Computed values

With DFT (LDA), we obtain for a sulfur-for-bromine substitution in vacancy-ordered double perovskite K2PtBr6 (1 in 24) a net spin magnetization integrated over the cell of 1 μ_B and a max. atomic spin moment ms of 0.420 μ_B.
Calculations on a neutral Zn vacancy in ZnGeN2 (R-3m) (28-atom cell) with DFT-r2SCAN (remark: doubtful: the moment doesn't fit the electron count, so bands are partly filled on this k-mesh) yield a net spin magnetization integrated over the cell of 1.124 μ_B and a max. atomic spin moment ms of 0.067 μ_B.
With DFT-PBE, we obtain for a neutral tellurium vacancy (site 3 of 3) in WMoSTe3 (P3m1, #156) (24-atom cell) (remark: doubtful) a net spin magnetization integrated over the cell of 0.000 μ_B.
Calculations on a neutral Sn vacancy (site 2 of 2) in Sn3SiO8 (C2/m) (36-atom cell) with DFT-r2SCAN yield a net spin magnetization integrated over the cell of 4 μ_B and a max. atomic spin moment ms of 0.555 μ_B.
With DFT-PBEsol, we obtain for a tungsten-for-chromium substitution in BaSrCr2O6 (Fm-3m, #225) (1 in 8) a net spin magnetization integrated over the cell of 1.671 μ_B and a max. atomic spin moment ms of 1.909 μ_B.
Calculations on a neutral Zn vacancy in rhombohedral ZnIn2S4 (R3m) (28-atom cell) with RPBE+D3 yield a net spin magnetization integrated over the cell of 2 μ_B and a max. atomic spin moment ms of 0.348 μ_B.
With DFT-PBEsol, we obtain for an iodine-for-sulfur substitution in CdBe3SSe3 (R3m, #160) (1 in 4) (remark: doubtful) a net spin magnetization integrated over the cell of 0.221 μ_B and a max. atomic spin moment ms of 0.006 μ_B.
With DFT-PBE, we obtain for a neutral silicon vacancy in LaScSi2O7 (C2, #5) (33-atom cell) a net spin magnetization integrated over the cell of 2 μ_B and a max. atomic spin moment ms of 0.605 μ_B.
With DFT-PBEsol, we obtain for a silver-for-zinc substitution in zinc blende ZnS (F-43m, #216) (25% Ag) (remark: doubtful) a net spin magnetization integrated over the cell of 0.311 μ_B and a max. atomic spin moment ms of 0.079 μ_B.
With optB88-vdW, we obtain for a bismuth-for-tungsten substitution in WMoS2Se2 (P-3m1, #164) (1 in 6) (remark: doubtful) a net spin magnetization integrated over the cell of 0.262 μ_B and a max. atomic spin moment ms of 0.073 μ_B.
With r²SCAN+rVV10, we obtain for I substituting for S in O3-type NaCrS2 (R-3m) (1 in 14) a net spin magnetization integrated over the cell of 22 μ_B and a max. atomic spin moment ms of 2.996 μ_B.
With PBE+D3, we obtain for a neutral indium-on-selenium antisite (site 3 of 3) in In3GaSe3S (P3m1, #156) (32-atom cell) a net spin magnetization integrated over the cell of 0.987 μ_B and a max. atomic spin moment ms of 0.250 μ_B.
Calculations on a nitrogen-for-carbon substitution (site 8 of 8) in TiSiC2 (Cm, #8) (1 in 24) with DFT (LDA) yield a net spin magnetization integrated over the cell of 1 μ_B and a max. atomic spin moment ms of 0.157 μ_B.
With DFT-PBEsol, we obtain for a manganese-for-vanadium substitution in Fe2VN3 (P3m1, #156) (1 in 4) (remark: doubtful) a net spin magnetization integrated over the cell of 1.893 μ_B.
With DFT-PBEsol, we obtain for a neutral tungsten vacancy in ordered Mo0.5W0.5O3 (P4mm, #99) (32-atom cell) a net spin magnetization integrated over the cell of 0.000 μ_B and a max. atomic spin moment ms of 0.000 μ_B.
Calculations on a neutral indium vacancy (4-fold site) in In2CS (R3m, #160) (28-atom cell) with DFT-PBEsol (remark: doubtful: the moment doesn't fit the electron count, so bands are partly filled on this k-mesh) yield a net spin magnetization integrated over the cell of 1.222 μ_B and a max. atomic spin moment ms of 0.627 μ_B.